Simulation summary

Crystal  Space group  Theory  Result
tetragonal Na2BaCeF8  I-4m2, no. 119  r2SCAN meta-GGA  electric field gradient Vzz at Ba -5.99 ×10²¹ V/m²; asymmetry parameter η of the Ba EFG tensor 0.00; magnitude of CQ(Ba) 34.2 MHz; highest pure quadrupole resonance frequency of barium 17.1 MHz; electric field gradient Vzz at Ce 1.87 ×10²¹ V/m²; asymmetry parameter η of the Ce EFG tensor 0.00
rhombohedral AgPS2  R-3, no. 148  r2SCAN meta-GGA  electric field gradient Vzz at Ag -3.09 ×10²¹ V/m²; asymmetry parameter η of the Ag EFG tensor 0.50; electric field gradient Vzz at P -10.4 ×10²¹ V/m²; asymmetry parameter η of the P EFG tensor 0.21
SrIn5Ga2  Immm  r2SCAN meta-GGA  electric field gradient Vzz at Sr 4.13 ×10²¹ V/m²; asymmetry parameter η of the Sr EFG tensor 0.04; magnitude of CQ(Sr) 30.5 MHz; highest pure quadrupole resonance frequency of strontium 5.08 MHz; electric field gradient Vzz at Ga -3.92 ×10²¹ V/m²; asymmetry parameter η of the Ga EFG tensor 0.03
orthorhombic Sr3IrZn  Pmmn, no. 59  r2SCAN meta-GGA  electric field gradient Vzz at Zn -6.00 ×10²¹ V/m²; asymmetry parameter η of the Zn EFG tensor 0.26; magnitude of CQ(Zn) 17.7 MHz; highest pure quadrupole resonance frequency of zinc 5.24 MHz